Calculated properties

Compound, Space group, Theory, Holes' distance to the next band at their edge [eV]
orthorhombic AlHTe, Pbca, "a calculation of effective masses (r2SCAN on HSE06+D3's structure, without spin-orbit coupling)", 0.36